Ta5C4N (R-3m) / r2SCAN / elastic constant C33 554.8 GPa / elastic constant C44 227.8 GPa / Poisson's ratio (Hill average) 0.243 / longitudinal speed of sound in a polycrystal 6.477 km/s / transverse speed of sound in a polycrystal 3.773 km/s / elastic Debye temperature 559.8 K
Mg4Pt2PdZn (R-3m) / PBEsol / elastic constant C33 204.3 GPa / elastic constant C44 31.24 GPa / Poisson's ratio (Hill average) 0.363 / longitudinal speed of sound in a polycrystal 4.104 km/s / transverse speed of sound in a polycrystal 1.905 km/s / elastic Debye temperature 255.1 K
Al2PSb (P3m1), at the lattice parameters of Ga2PSb / PBEsol / elastic constant C33 142.3 GPa / elastic constant C44 26.23 GPa / Poisson's ratio (Hill average) 0.292 / longitudinal speed of sound in a polycrystal 5.694 km/s / transverse speed of sound in a polycrystal 3.084 km/s / elastic Debye temperature 354.4 K
PtS2 (platinum(IV) sulfide) (P-3m1), at the lattice parameters of NiS2 / rev-vdW-DF2 / elastic constant C33 113.9 GPa / elastic constant C44 107.2 GPa / Poisson's ratio (Hill average) 0.269